DFT results

Crystal & Symmetry & Case & Functional & Remark & Maximum zone-center phonon frequency (no LO-TO splitting) [cm⁻¹] \\
\hline
Zn2AsI & P3m1 & - & MACE-MPA-0+D3(BJ) (machine-learned potential) & without LO-TO splitting & 238 \\
PdHgP4 & Pc, #7 & - & PET-MAD-S 1.6 (machine-learned potential) & without LO-TO splitting & 443 \\
zinc thiogallate (ZnGa2S4) & I-4, #82 & in the ZnGa2Se4 lattice & PBEsol & without LO-TO splitting & 314 \\
germanium tetrafluoride (GeF4) & I4/mmm, #139 & - & PBE+D3(BJ) & without LO-TO splitting & 752 \\